Compound  System  Method  Remark  Reaction energy at infinite separation of the adsorbed species [eV]
surface reaction CCHCC_ads → CHC_ads + C2_ads over Mo(110)  -  rev-vdW-DF2  not checked against measurements  -1.02
elementary step H2* → 2H* on Ru(0001) with an I precoverage of 5.9 × 10¹⁴ atoms/cm²  periodic surface cell of 1.02 square nanometres  r2SCAN+rVV10//rev-vdW-DF2  not checked against measurements  -0.23